First-principles data

Task: estimate the rVV10 result for CBr3F3Ge (C2/m) (remark: without LO-TO splitting).
Answer: highest phonon wavenumber at q = 0 (without LO–TO splitting) 1057 cm-1

Q: What does vdW-DF-C09 give for orthorhombic CoFeSc (Imma)?
A: The D(E) averaged from about 0.2 eV below to about 0.2 eV above E$_{F}$ is 0.922 states/eV per atom, the DOS spin polarization near E$_{F}$ is -35.18 % and the largest on-site spin moment is 2.026 Bohr magnetons.

Task: estimate the PET-MAD-S 1.6 (machine-learned potential) result for monoclinic Ag$_{4}$Ge$_{2}$S$_{4}$SeTe (Cm) (-1% biaxial strain in the (001) plane).
Answer: strain-induced change in total energy 1.132 meV/atom and avg. in-plane stress (+ = tension) -0.700 GPa

Task: estimate the PBEsol result for Al5NP2As2 (R3m).
Answer: formation energy -0.47 eV per atom

Q: What does PBEsol give for monoclinic Ag$_{2}$HfS$_{2}$Se (C2/m) (-1% uniaxial strain along [010])?
A: The mean atomic volume is 21.6 A^3/atom.

Q: What does r2SCAN+SOC give for monoclinic As$_{2}$BiLa$_{4}$Te (P2/m)?
A: The formation energy is -1.74 eV per atom.

Task: estimate the PBEsol result for cubic Au$_{2}$Ge (Fm-3m).
Answer: calculated band gap 0.00 eV

Q: What does PBEsol give for delafossite AgAlO2 (R-3m) (+1.5% uniaxial strain along [11-20])?
A: The 50th-percentile optical transition energy is 4.844 eV, the strain-induced change in total energy is 1.890 meV/atom and the σ (uniaxial, tension positive) is 3.878 GPa.

Q: What does r2SCAN give for Cs2NiH5 (P4/mmm)?
A: The formation energy is -0.20 eV per atom.

Task: estimate the MEAM (force field) result for tetragonal MoPd$_{4}$ (I4/m) (+3% biaxial strain in the (001) plane, other dimensions held).
Answer: strain-induced change in total energy 33.39 meV/atom and avg. in-plane stress (+ = tension) 11.04 GPa

Task: estimate the HSE06 result for orthorhombic HfO$_{4}$Si (Cmmm) (+2.4% biaxial strain in the (010) plane, other dimensions held).
Answer: electron band mass 0.48 mₑ

Task: estimate the HSE06 result for rhombohedral MnS$_{2}$Te (R-3m) (-2% biaxial strain in the (0001) plane).
Answer: net magnetic moment μ 0.96 μB per atom

Q: What does PET-OMAD-S (machine-learned potential) give for tetragonal ordered In$_{0.5}$Al$_{0.5}$Se (I-42d)?
A: The mean atomic volume is 26.7 A^3/atom.

Q: What does PBE give for V3CoAl2B (Fd-3m)?
A: The mean atomic volume is 12.3 A^3/atom.

Q: What does SevenNet-0 (machine-learned potential) give for RhCo3Ni2Ga6 (I4/mmm) (+3% biaxial strain in the (110) plane, other dimensions held)?
A: The strain-induced change in total energy is 20.82 meV/atom and the avg. in-plane stress (+ = tension) is 8.103 GPa.

Task: estimate the TASK result for tetragonal F$_{3}$KMn (I4/mcm) (remark: not the ground state).
Answer: net magnetic moment μ 1.00 μB per atom

Task: estimate the r2SCAN result for PtPdGeSi (Pm) (+1% uniaxial strain along [001]).
Answer: length of lattice vector a 5.708 angstrom, unit cell dimension b 3.557 angstrom, lattice constant c 6.175 angstrom, mass density 10.65 g/cm^3, mean distance to the closest neighbouring atom 2.462 angstrom and minimum first-shell distance around Pt 2.400 angstrom

Task: estimate the r2SCAN result for hexagonal MgS (P6$_{3}$mc).
Answer: electron band mass 0.27 mₑ

Q: What does HSE06 give for triclinic AlCu$_{2}$GaS$_{4}$ (P1)?
A: The formation energy is -0.79 eV per atom.

Q: What does HISS give for orthorhombic AsNiV (Pnma)?
A: The D(E) averaged from about 0.4 eV below to about 0.4 eV above E$_{F}$ is 0.280 states/eV per atom.

Q: What does HSE06 give for triclinic Co$_{2}$Cu$_{2}$Ni (P-1)?
A: The net magnetic moment μ is 0.91 μB per atom.

Task: estimate the r2SCAN+D4 result for tetragonal Au$_{5}$Zn$_{3}$ (P4/mmm) (+1.5% biaxial strain in the (001) plane).
Answer: calculated band gap 0.00 eV

Q: What does r2SCAN give for monoclinic AgSe$_{3}$Sn$_{2}$ (C2/m) (Immm order)?
A: The D(E) averaged from about 0.4 eV below to about 0.4 eV above E$_{F}$ is 0.301 states/eV per atom.

Q: What does rev-vdW-DF2 give for trigonal ordered Hf$_{0.2}$Ti$_{0.8}$Se$_{2}$ (P-3m1)?
A: The D(E) averaged from about 0.4 eV below to about 0.4 eV above E$_{F}$ is 0.358 states/eV per atom.

Task: estimate the HSE06 result for Ca2NiCu3Ga4 (P-4m2) (remark: doubtful).
Answer: D(E) averaged from about 0.2 eV below to about 0.2 eV above E$_{F}$ 0.349 states/eV per atom

Task: estimate the PET-MAD-S 1.6 (machine-learned potential) result for tetragonal Cl$_{4}$HNa$_{5}$ (I4/mmm).
Answer: G$_{Hill}$ 16.74 GPa, VRH Young's modulus 41.47 GPa, elastic constant C$_{11}$ 48.14 GPa, elastic constant C$_{12}$ 21.27 GPa, elastic constant C$_{13}$ 11.37 GPa and elastic constant C$_{33}$ 54.06 GPa

Task: estimate the r2SCAN result for trigonal Cu$_{5}$In$_{3}$Ni$_{4}$ (P3m1).
Answer: mass density 9.383 g/cm^3, mean distance to the closest neighbouring atom 2.569 angstrom, length of lattice vector a 4.209 angstrom, lattice constant c 10.34 angstrom and average distance from the In site to its 8 nearest neighbors 2.581 angstrom

Task: estimate the PET-OMAD-S (machine-learned potential) result for tetragonal InNbPt$_{2}$ (P4/mmm).
Answer: softest optical mode frequency at q = 0 (negative if unstable) 76.89 cm-1

Task: estimate the r2SCAN+rVV10 result for tetragonal Cr$_{2}$HgO$_{4}$ (I4$_{1}$/amd) (-3% biaxial strain in the (100) plane).
Answer: net magnetic moment μ 0.00 μB per atom

Q: What does PET-OMat-S (machine-learned potential) give for hexagonal CoHf$_{6}$Te$_{2}$ (P-62m)?
A: The formation energy is -0.42 eV per atom.

Task: estimate the rVV10 result for trigonal SSe$_{3}$TaW (P-3m1) (at 8 GPa).
Answer: elastic constant C$_{33}$ 162.3 GPa, elastic constant C$_{44}$ 26.04 GPa and isotropic Poisson ratio (VRH) 0.296

Task: estimate the PBEsol result for tetragonal Cu$_{2}$MoZr$_{5}$ (I4/mmm).
Answer: D(E) averaged from about 0.2 eV below to about 0.2 eV above E$_{F}$ 1.120 states/eV per atom